{"formula": "GeSi2N4", "sg": "Pm", "case": "neutral N vacancy (site 6 of 8), 28-atom cell", "xc": "DFT (PBEsol)", "mean outward shift of the defect site's first shell of neighbours [Å]": -0.098, "largest shift of a host atom [Å]": 0.299}
{"formula": "PtAu(11-20) surface", "sg": "P-6m2, no. 187", "case": "thickness t = 4.2 Å", "xc": "EAM (force field)", "surface energy [J/m2]": 0.85}
{"formula": "Te", "sg": "Pm-3m", "case": "(001) surface, 19.2 Å film", "xc": "PW91", "remark": "doubtful: it includes the strain energy of another functional's geometry", "surface energy [J/m2]": 0.14}
{"formula": "Hf3TiO8", "sg": "Fmm2", "case": "neutral H interstitial, 24-atom cell, from the pure elements", "xc": "DFT (PBE)", "formation energy [eV]": 2.05}
{"formula": "WS2", "sg": "P63/mmc, no. 194", "case": "two-dimensional structure, 2L", "xc": "DFT (PBEsol)", "remark": "doubtful: it includes the strain energy of another functional's geometry", "cleavage energy [J/m2]": 0.03}
{"formula": "Mo2S2SeTe", "sg": "P3m1", "case": "neutral Se-on-Mo antisite (next to 3 S and 3 Te), 24-atom cell, from the pure elements", "xc": "DFT (LDA)", "remark": "doubtful: it includes the strain energy of another functional's geometry", "formation energy [eV]": 4.14}
{"formula": "TiSnSe", "sg": "P3m1, no. 156", "xc": "DFT (PBEsol)", "volume [Å³/atom]": 20.3}
{"formula": "Cr2AsSb(100) surface", "sg": "Pmn21, no. 31", "case": "thickness t = 5.5 Å", "xc": "DFT (LDA)", "magnetic moment [μB/atom]": 1.48}
{"formula": "Pd2LiBi", "sg": "Fm-3m, no. 225", "xc": "DFT (PBEsol)", "formation energy [eV/atom]": -0.43}
{"formula": "IrCo2Ni(100) surface", "sg": "P21/m, no. 11", "case": "thickness t = 5.1 Å", "xc": "DFT (PBE)", "density of states within about 0.2 eV of the Fermi level [states/eV per atom]": 1.242, "spin polarisation near the Fermi level [%]": -54.08, "largest spin moment on one atom [μB]": 2.044}
{"formula": "InGaAlAs3", "sg": "P3m1", "case": "neutral As-on-In antisite, 24-atom cell", "xc": "DFT (r2SCAN)", "mean outward shift of the defect site's first shell of neighbours [Å]": 0.021, "largest shift of a host atom [Å]": 0.145}
{"formula": "AgPt3Au2(100) surface", "sg": "C2, no. 5", "case": "thickness t = 4.6 Å", "xc": "DFT (r2SCAN)", "remark": "doubtful", "density of states within about 0.2 eV of the Fermi level [states/eV per atom]": 0.683}
{"formula": "rock-salt SnSe", "sg": "Fm-3m, no. 225", "case": "neutral tin-on-selenium antisite defect, 32-atom supercell", "xc": "DFT (PBE)", "mean outward shift of the defect site's first shell of neighbours [Å]": 0.038, "largest shift of a host atom [Å]": 0.038}
{"formula": "BaSrHfTiO6", "sg": "Pmm2, no. 25", "xc": "DFT (PBE)", "remark": "doubtful", "hole mass (harmonic mean over directions) [m_e]": 1.327}
{"formula": "Pd", "sg": "Fm-3m", "case": "Al substituting for Pd, 1 in 27", "xc": "vdW-DF-cx", "density of states within about 0.4 eV of the Fermi level [states/eV per atom]": 1.521}
{"formula": "RuNi(101) surface", "sg": "P4/mmm, no. 123", "case": "thickness t = 6.4 Å", "xc": "DFT (PBE)", "work function [eV]": 5.02}
{"formula": "CoZnTe2(11-20) surface", "sg": "R3m, no. 160", "case": "thickness t = 6.2 Å", "xc": "DFT (PBE)", "work function [eV]": 4.88}
{"formula": "half-Heusler TiPtSn", "sg": "F-43m, no. 216", "case": "neutral vacancy on the titanium sublattice, 24-atom supercell", "xc": "DFT (PBEsol)", "net spin moment of the cell [μB]": 0.000, "largest spin moment on one atom [μB]": 0.000}
{"formula": "YSc4AlGaN7", "sg": "Cm", "xc": "SevenNet-0 (machine-learned potential)", "formation energy [eV/atom]": -1.49}
{"formula": "HfZrS4", "sg": "P-3m1, no. 164", "case": "neutral vacancy on the zirconium sublattice, 24-atom supercell", "xc": "PBE+D3(BJ)", "remark": "doubtful: the moment doesn't fit the electron count, so bands are partly filled on this k-mesh", "net spin moment of the cell [μB]": 0.557, "largest spin moment on one atom [μB]": 0.071}
{"formula": "Cs2SeBr6", "sg": "Fm-3m", "case": "(111) surface, 6.2 Å film", "xc": "HSE06@PBE", "theoretical smallest direct gap [eV]": 3.158}
{"formula": "1T-PtSe2", "case": "two-dimensional structure, 3L", "xc": "PBE+D3(BJ)", "remark": "doubtful", "density of states within about 0.2 eV of the Fermi level [states/eV per atom]": 0.167}
{"formula": "Mo4STe7", "sg": "P3m1, no. 156", "case": "neutral native tellurium interstitial, 36-atom supercell", "xc": "rev-vdW-DF2", "theoretical gap between filled and empty levels [eV]": 0.000}
{"formula": "CdZnTe2", "sg": "P-4m2, no. 115", "case": "mercury on the cadmium site, site fraction 1/8", "xc": "mBJ", "theoretical widest gap near the Fermi level [eV]": 1.703, "theoretical gap between filled and empty levels [eV]": 1.703}
{"formula": "YP(001) surface", "sg": "Fm-3m, no. 225", "case": "thickness t = 16.8 Å", "xc": "DFT (r2SCAN)", "surface energy [J/m2]": 0.81}
{"formula": "Sc4InGa(11-20) surface", "sg": "P-6m2, no. 187", "case": "thickness t = 5.0 Å", "xc": "DFT (PBE)", "mean distance to the nearest neighbour [Å]": 2.923, "distance between the film's outermost nuclei [Å]": 3.161, "shortest distance between two atoms [Å]": 2.863}
{"formula": "InN(10-10) surface", "case": "thickness t = 12.4 Å", "xc": "optB88-vdW", "electron affinity [eV]": 4.99, "experiment": "InN (P63mc): electron affinity 5.8 eV (approximate value)"}
{"formula": "YScInN3", "sg": "I4mm, no. 107", "xc": "DFT (PBE)", "volume [Å³/atom]": 13.2}
{"formula": "dibasic lead sulfate (Pb3SO6)", "sg": "P21/m, no. 11", "case": "two-dimensional structure, number of layers: 1", "xc": "DFT (r2SCAN)", "electron affinity [eV]": 3.07}
{"formula": "InGaPAs(11-20) surface", "sg": "R3m, no. 160", "case": "thickness t = 8.3 Å", "xc": "revPBE", "remark": "doubtful: it includes the strain energy of another functional's geometry", "surface energy [J/m2]": 0.47}
{"formula": "Mg2GeSiN4", "sg": "Pc", "xc": "DFT (LDA)", "theoretical band gap [eV]": 3.63}
{"formula": "InGaSeTe", "sg": "P-6m2", "case": "P substituting for Te, 1 in 8", "xc": "PBE+D3", "remark": "doubtful: the moment doesn't fit the electron count, so bands are partly filled on this k-mesh", "net spin moment of the cell [μB]": 0.555, "largest spin moment on one atom [μB]": 0.097}